First-principles data

crystal & space group & theory & result \\
\hline
K2AgAuS2 & C2/m & LDA & energy of formation -0.8 eV per atom \\
Li$_{3}$MgW$_{2}$Pd$_{18}$ & #107 & HSE03 & density of states within about 0.4 eV of the Fermi level 0.591 states/eV per atom \\